An O atom (bonded to 2 In and 2 Zn at 2.01 to 2.20 Å) in amorphous In-Ga-Zn-O (In:Ga:Zn = 1:4:1) (defect-free, quenched sample 8) was studied in HSE06 on r2SCAN geometries (remark: such values missed their lab check; a learned potential made the glass), where its ¹⁷O C_Q equals 2.21 MHz.

Within r²SCAN, a C-on-N substitution in sinoite (Si2N2O) (net spin 0 μB at charge +1 and 1 μB at charge 0) (remark: a lower electronic state was found; one charge would lose its carrier to a band; such values missed their lab check) is found to have a PL FWHM (0 K, electron capture, initial charge +1) of 0.52 eV.

thermal ALD of CuAl2 on Al/Cu-terminated θ-CuAl2(101) from Cu(P(CH3)3)(acac), then Al(CH3)3 (doses: 10 Pa for 2 s then 100 Pa for 10 s, with 5 s purges, acac: acetylacetonate) was studied in a mean-field microkinetic model on rev-vdW-DF2 (worse than guessing on published processes) (remark: this model missed its lab check; growth from the precursor alone may be false; the precursor already loosens a ligand as it lands; the model has no sink for the precursor's carbon, so any that stays limits growth; saturation is unsure, as dense layers rebuild the surface; the cycles deposit an excess of the co-reactant's metal, with solid C favoured; the co-reactant alone keeps depositing its own metal), where its net areal density of Al atoms added per cycle at 400 °C equals 3.6 atoms/nm² and its net areal density of Cu atoms added per cycle at 400 °C equals 0.00 atoms/nm².

Be-Ge co-doped wurtzite GaN with 8.33% Be and 8.33% Ge on the cation sites (stress-free, one quasi-random Ga40Be4Ge4N48 cell, uniform polarization reversal through the layered hexagonal structure) was studied in r²SCAN (remark: not checked against measurements), where its polarization switching barrier equals 456.8 meV per formula unit, its total energy change on polarization reversal with the dopant configuration frozen equals -0.8 meV per formula unit and its spontaneous polarisation along c, taken as half the switched charge equals 136.0 μC/cm2.

Within HSE06 on r2SCAN geometries, an O atom (bonded to 1 In and 2 Ga; 2.98 Å from the defect) at an O vacancy holding one H (charge +1; as H on metal; the missing O was bonded to 1 In and 2 Ga; nearest metals Ga at 1.7 Å, Ga at 2.2 Å, In at 2.3 Å, In at 3.0 Å and Zn at 3.4 Å) in amorphous In-Ga-Zn-O (In:Ga:Zn = 2:1:1) (remark: such values missed their lab check; a learned potential made the glass) is found to have a ¹⁷O C_Q of -4.80 MHz.

Within HSE06 on r2SCAN geometries, a Ga atom (neighbours O at 1.83, 1.84, 1.92 and 2.01 Å; H at 1.79 Å; nearest metal Ga at 2.99 Å; 1.79 Å from the defect) at an O vacancy with one H 2.1 Å away (charge -1; as H on metal; the missing O was bonded to 1 In and 3 Zn; the metals nearest to the vacant site are Zn at 1.6 Å, Zn at 1.9 Å, In at 2.0 Å, Zn at 2.7 Å and Zn at 3.3 Å) in amorphous In-Ga-Zn-O (In:Ga:Zn = 3:1:1) (remark: such values missed their lab check; a learned potential made the glass; it may ionize in a larger cell; metals trap two of the electrons, and in HSE06 such forms are almost never as stable as charge +1) is found to have a gallium-71 quadrupolar coupling C_Q of -26.8 MHz and a quadrupolar asymmetry parameter ηQ of 0.11.

the encounter complex of the gas-phase oxidative addition Rh(Me-amd)(CO) + HF -> RhH(Me-amd)F(CO) (singlet; Me-amd: N,N'-dimethylacetamidinate) was studied in ωB97X-D3(BJ), where its entropy change from the isolated reactants at 298 K and 1 bar equals -132.3 J/(mol K) and its sum of Hirshfeld charges on the atoms of the first reactant equals 0.16 e.

An O atom (neighbours Ga at 1.78 Å (which has 4 O), Ga at 1.79 Å (4 O)) in In-Ga-O in the amorphous phase (In:Ga at. ratio 1:5) (defect-free, quenched sample 6, 1 eV broadening, energy scale calibrated to ZnO's measured peak) was studied in LAK with a full core hole on r2SCAN geometries (remark: such values missed their lab check; a learned potential made the glass), where its O K-edge XANES onset energy at σ = 0.25 Mb equals 531.58 eV, its centroid energy of the O K-edge absorption spectrum between 528 and 548 eV equals 538.28 eV, its energy position of peak 1 of 3 in the O K-edge X-ray absorption near-edge structure equals 534.6 eV, its energy position of oxygen K-edge XANES peak 2 of 3 equals 537.7 eV and its O K-edge photoabsorption peak location (no. 3 of 3) equals 543.9 eV.

Within binary-encounter-Bethe (BEB) theory on G0W0 levels//ωB97X-D3(BJ), gaseous ZnHMe (name: hydrido(methyl)zinc) (remark: this method missed its lab check) is found to have a maximum total electron ionization cross section σ_max of 6.82 Å².

Within PBEsol on r2SCAN geometries, a Sn interstitial in hexagonal Ti2AlN (space group P63/mmc) (remark: not checked against measurements; it pushes an atom of Al off its site) is found to have a dissolution energy of Sn, referenced to bulk Sn of 2.20 eV.

Within r²SCAN, decohesion between adjacent (110) planes in cubic SrO (space group Fm-3m) (cut between atomic planes 1.82 Å apart, with Sr and O outermost on both sides) is found to have a number of broken bonds per unit area of 21.3 per nm² and a longitudinal stiffness coefficient C_nnnn along the plane normal n of 171 GPa.

A C atom (in C2H5Al; bonded to 3 H and Al) of reacted AlMe3 (split into C2H5Al (on Ta), H (on Ta) and CH3 (on Ta)) on bare Ta(110) surface (coverage 0.81 per nm²) was studied in RPBE ΔSCF on r2SCAN+rVV10 geometries (remark: not checked against measurements; other products may be lower; a charge-transfer final state, so the main line may lie higher), where its vacuum-referenced C 1s BE shift (adsorbate-free substrate's work function added) from the vapor-phase AlMe3 value for C with bonds to 3 H and Al equals -1.17 eV.

Within r2SCAN on r2SCAN+rVV10 geometries, a surface Al atom (bonded to 3 Al, and to C and Zn of the adsorbate; 1.7 Å above the adsorbate-free surface's top heavy atom) beside the adsorbed product of the step ZnEt* → Zn* + Et* (earlier: ZnEt2 dissociates at its bond to Et) on bare Al(111) (coverage 0.91 per nm²) (remark: the product may have lower forms) is found to have an Al Bader charge (ground state) of 1.13 e and a Bader charge of Al with the core hole (hole charge included) of -0.28 e.

Within HSE06 on r2SCAN geometries, the 48 Zn atoms in amorphous Ga-Zn oxide (Ga:Zn = 1:2) (defect-free, quenched sample 4) (remark: such values missed their lab check; a learned potential made the glass) is found to have an avg. ⁶⁷Zn QCC magnitude (C_Q, all sites) of 26.4 MHz, an average absolute ⁶⁷Zn NQCC (C_Q) across the 4 sites bonded to 3 O atoms of 52.2 MHz, an average absolute ⁶⁷Zn NQCC (C_Q) across the 36 sites bonded to 4 O atoms of 24.5 MHz and an average absolute ⁶⁷Zn NQCC (C_Q) across the 8 sites bonded to 5 O atoms of 22.1 MHz.

The etch step (*Ge)2(*GeH)Ge(OH) + HF(g) + H2O(g) → (*Ge)(*GeH)GeF(OH) + *GeH + H2O(g) (HF breaking the Ge-Ge back bond, with H2O as the proton's relay) on slab of Ge(100)-(2×1) with one OH and one H bonded to every dimer, OH lining one side of the row and H the other (at the Ge that starts bonded to O at 1.80, Ge at 2.44, Ge at 2.45 and Ge at 2.52 Å, whose 2.44 Å bond breaks, 1.28 nm² cell) was studied in r2SCAN+rVV10 (remark: its k-points omit Γ, so the gap may be too wide), where its vacuum-aligned HOMO level of the starting slab equals -5.08 eV, its LUMO level of the slab before the etch step (E_vac = 0) equals -3.68 eV and its highest occupied energy level of the slab relative to vacuum after the reaction step and removal of any gaseous product equals -5.43 eV.

A C atom (in CH3O3S, which has no bond to the surface; bonded to 3 H and S) of reacted MeSO3H (split into CH3O3S (with no bond to the surface) and H (on N)) on TiN(111) with a full NH adlayer extending the nitrogen sublattice (coverage 1.08 per nm²) was studied in PBEsol ΔSCF on r2SCAN+rVV10 geometries (remark: not checked against measurements; an idealized termination; other products may be lower; the hole is probably overscreened in this small cell; a charge-transfer final state, so the main line may lie higher), where its core-level C 1s binding-energy shift (relative to C bonded to 3 H and S in gaseous MeSO3H, after adding the adsorbate-free surface's work function) equals -3.46 eV.